DFT results

Q: What does SevenNet-l3i5 (machine-learned potential) give for the strontium tin oxide (1 1 0) surface (Cmcm) (9.2 Å slab)?
A: The surface energy is 0.9 J m⁻².

Task: estimate the DFT (PBEsol) result for the (010) surface of TiAg2Cu3Al4 (Cm) (4.1 Å film).
Answer: surface energy 1.3 J m⁻²

Task: estimate the MEAM (force field) result for the Pd₁₁V (0 1 0) surface (Cmmm) (11.6 Å slab).
Answer: surface energy 1.8 J m⁻²

Q: What does rVV10 give for the Cu₂GeSeTe₂ (1 0 0) surface (Imm2) (8.5 Å slab) (remark: doubtful: it includes the strain energy of another functional's geometry)?
A: The surface energy is 0.5 J m⁻².

Q: What does DFT-LDA give for the (100) surface of Nb3B4 (Immm) (7.8 Å film) (remark: doubtful: it includes the strain energy of another functional's geometry)?
A: The surface energy is 3.7 J m⁻².

Task: estimate the AM05 result for the HLuOSe (0 1 0) surface (P2₁/m) (5.8 Å slab) (remark: doubtful: it includes the strain energy of another functional's geometry).
Answer: surface energy 0.8 J m⁻²

Q: What does DFT (PBEsol) give for the AlSb₂Y₆ (101̄0) surface (P6̄2m) (7.1 Å slab)?
A: The surface energy is 1.0 J m⁻².

Task: estimate the DFT (PBEsol) result for the (010) surface of Ge3SiC (Cm) (7.3 Å film).
Answer: surface energy 1.0 J m⁻²

Q: What does HSE12s give for the AgSb₅Sn₄ (1 1 0) surface (I4/mmm) (12.0 Å slab) (remark: doubtful: it includes the strain energy of another functional's geometry)?
A: The surface energy is 0.2 J m⁻².

Task: estimate the DFT (PBEsol) result for the (110) surface of NiFe (I41/amd) (9.9 Å film).
Answer: surface energy 2.7 J m⁻²

Task: estimate the r2SCAN meta-GGA result for the Au₂BaBiIn (1 0 0) surface (I4̄m2) (9.4 Å slab).
Answer: surface energy 0.6 J m⁻²

Task: estimate the LAK result for the AsB₃N₂ (1 0 0) surface (I4̄m2) (4.2 Å slab) (remark: doubtful: it includes the strain energy of another functional's geometry).
Answer: surface energy 0.9 J m⁻²

Q: What does r2SCAN meta-GGA give for the (110) surface of VMo2 (Cmcm) (12.0 Å film)?
A: The surface energy is 3.5 J m⁻².

Task: estimate the r²SCAN+SOC result for the Se₃Te₂Zn₅ (112̄0) surface (R3m) (4.1 Å slab) (remark: doubtful: it includes the strain energy of another functional's geometry).
Answer: surface energy 0.3 J m⁻²

Task: estimate the DFT (PBEsol) result for the Co₃Ni₂Pd (112̄0) surface (P3m1) (6.3 Å slab).
Answer: surface energy 2.4 J m⁻²

Task: estimate the r2SCAN meta-GGA result for the GaNiV (112̄0) surface (P6̄m2) (10.1 Å slab).
Answer: surface energy 2.2 J m⁻²